Computed values

Compound, System, Method, Remark, O–Ti bond length [Å], d_min(O–Sr) [Å], Maximum bond distance r_max(O–Sr) [Å]
"bare tetragonal SrTiO3(001), SrO-ended", surface O atom (bonded to 2 Ti and 4 Sr; 2.0 Å below the surface's top heavy atom; one of 16 alike), r2SCAN+rVV10, the real surface's full reconstruction is left out, 1.95, 2.56, 2.82